Calculations on atomic oxygen adsorbed on the (111) surface of aluminum in Fm-3m (unreconstructed (332), 13.1-Å-wide terraces bounded by close-packed B steps (triangular microfacet), one O per 8.5 Å of step in an hcp hollow at the step, with 2 terrace and 1 step-edge Al neighbours) with PBEsol (remark: not checked against measurements; on a coarse k-mesh; may be a saddle) yield a relative energy (lowest-energy step site set to zero) of 0.21 eV.

Calculations on adsorbed atomic O on the (110) surface of W in Im-3m (unreconstructed, with the step along [1-11], on the vicinal (5 4 -1) surface with terraces 11.6 Å wide, one O per 8.2 Å of step, with O at the step, bonded to 1 W of the terrace and 2 W of the step's foot) with PBEsol (remark: not checked against measurements; on a coarse k-mesh; may be a saddle) yield a relative energy (lowest-energy step site set to zero) of 1.15 eV.